[rev-vdW-DF2//r²SCAN+rVV10] hexacoordinate site on the (100) face of ScF₃, reaction Sc* + TMEDA(g) → Sc(TMEDA)* (TMEDA = tetramethylethylenediamine) at a top Sc atom (originally bonded to 6 F), surface unit cell of 1.62 nm² (remark: not checked against measurements): reaction energy for uptake of the ligand = -2.22 eV
[RPBE//r²SCAN+rVV10] F-covered Si(110) with one adatom bound to each topmost Si, etch step (*Si)(*SiF)SiF2 + F2(g) → (*Si)SiF3 + *SiF2 (F2 breaking the Si-Si chain bond; once the site has reacted with 1 F2), 1.25 nm² supercell (remark: not checked against measurements; a ligand bridges two atoms, which the equation doesn't show; the molecule's second half may instead land elsewhere or escape): energy of the product state with respect to the non-interacting reactants = -5.76 eV